| formula | symmetry | method | remark | energy of formation [eV/atom] | experiment |
|---|---|---|---|---|---|
| Al<sub>2</sub>O<sub>11</sub>Si<sub>3</sub>Sn | P1, no. 1 | SevenNet-0+D3(BJ) (machine-learned potential) | - | -2.6 | - |
| AlIn<sub>2</sub>N<sub>5</sub>Sc<sub>2</sub> | R3m, no. 160 | MACE-MPA-0 (machine-learned potential) | - | -0.9 | - |
| Pb<sub>3</sub>Se<sub>4</sub> | C2/m, no. 12 | AM05 | doubtful: it includes the strain energy of another functional's geometry | -0.4 | - |
| CoGaPtTi | I-4m2, no. 119 | TM | - | -0.7 | - |
| Mo<sub>2</sub>N<sub>2</sub>TiZr | Pm, no. 6 | hybrid DFT (HSE06) | doubtful: it includes the strain energy of another functional's geometry | -0.9 | - |
| La2S3 | C2/m | DFT (PBEsol) | - | -2.1 | La2S3 (phase not stated): formation enthalpy = -1180 kJ/mol (298 K, solution calorimetry) |
| Sc<sub>2</sub>Se | P4/nmm, no. 129 | DFT (r2SCAN) | - | -1.2 | - |
| Br<sub>3</sub>Cl<sub>3</sub>Na<sub>2</sub>Te | Cm, no. 8 | DFT (PBEsol) | - | -1.1 | - |
| monoclinic silver carbonate | - | DFT (PBEsol) | - | -0.8 | formation enthalpy = -506 kJ/mol (298 K) |
| KNa<sub>2</sub>OPS<sub>3</sub> | Cm, no. 8 | hybrid DFT (HSE06) | - | -1.3 | - |
| CsKSSb<sub>2</sub>Se<sub>3</sub> | P1, no. 1 | PET-OMAD-S (machine-learned potential) | - | -0.7 | - |
| Ru<sub>3</sub>Ti<sub>2</sub>Zr | P4/mmm, no. 123 | PET-MAD-S 1.6 (machine-learned potential) | - | -0.8 | - |
| Nb<sub>6</sub>Se<sub>4</sub>TaV | I4mm, no. 107 | rVV10 | - | -0.5 | - |
| Li<sub>2</sub>O<sub>4</sub>RbV | I-42m, no. 121 | DFT (PBEsol) | - | -2.3 | - |
| Pt2ZrS4Te2 | P3m1 | vdW-DF3-opt2 | - | -0.7 | - |
| H<sub>4</sub>KNaRb<sub>2</sub> | Cmmm, no. 65 | DFT (r2SCAN) | - | -0.2 | - |
| GeTiO4 | C2221 | hybrid DFT (HSE06) | - | -2.4 | - |
| As<sub>4</sub>Hg<sub>2</sub>SiSn | I-4, no. 82 | SG4 | - | 0.0 | - |
| Ag<sub>4</sub>Hf<sub>4</sub>Sc<sub>3</sub>Y | Cm, no. 8 | r²SCAN+SOC | doubtful: it includes the strain energy of another functional's geometry | -0.1 | - |
| IrPS | Pmn2<sub>1</sub>, no. 31 | PET-OMat-S+D3(BJ) (machine-learned potential) | - | -0.8 | - |
| AlCa<sub>2</sub>NaS<sub>4</sub> | I-42m, no. 121 | hybrid DFT (HSE06) | doubtful: it relaxed to a cell whose proportions differ from the given one's by over 8% | -1.7 | - |
| Rh<sub>3</sub>Sn | Pm-3m, no. 221 | MACE-MPA-0 (machine-learned potential) | - | -0.3 | - |
| BaCu<sub>6</sub>Ga<sub>3</sub>Sr<sub>2</sub> | C2/m, no. 12 | DFT (r2SCAN) | - | -0.3 | - |
| In2BN2P | Imm2 | SCAN | doubtful: it includes the strain energy of another functional's geometry | -0.2 | - |
| Ge<sub>2</sub>SbScSe<sub>5</sub> | Cm, no. 8 | MS2 | doubtful: it includes the strain energy of another functional's geometry | -0.6 | - |
| rhombohedral SnY₂C | #166 | DFT (PBEsol) | - | -0.6 | - |
| CdTe<sub>2</sub>Zn | P3m1, no. 156 | DFT-LDA | - | -0.1 | - |
| B1 rubidium chloride | - | RPA@r²SCAN | - | -2.2 | formation enthalpy = -2.256 eV/atom (298 K) |
| tantalum disilicide | Cmcm, no. 63 | DFT (r2SCAN) | - | -0.2 | TaSi2 (P6222): formation enthalpy = -119.3 kJ/mol (298 K) |
| MgO<sub>2</sub>Zn | P3m1, no. 156 | hybrid DFT (HSE06) | doubtful: it includes the strain energy of another functional's geometry | -2.2 | - |
| Ge<sub>4</sub>PdPt<sub>3</sub>Ti<sub>4</sub> | P-43m, no. 215 | DFT (PBEsol) | - | -0.8 | - |
| C<sub>4</sub>Hf<sub>2</sub>MoTa | I4/mmm, no. 139 | rMS-RPBEl | doubtful: it includes the strain energy of another functional's geometry | -0.6 | - |